Compound  Space group  System  Theory  Remark  Principal HFCC A(⁷⁵As), smallest in magnitude [MHz]  ⁷⁵As A-tensor principal value (second largest in magnitude) [MHz]  Principal HFCC A(⁷⁵As), greatest in magnitude [MHz]
zinc-blende GaAs  F-43m  Sn on Ga's site next to interstitial H, charge +1, spin 1/2, about C3v symmetry, nucleus: As with 1 H at 1.56 Å, 3 Ga at 2.48 Å and 1 Sn at 2.95 Å, 2.95 Å from the atom with the most spin  HSE06  this charge is never the stable one; the isotropic part lacks core polarization; in a test radical the isotropic part was over 25% off the all-electron value  387  438  438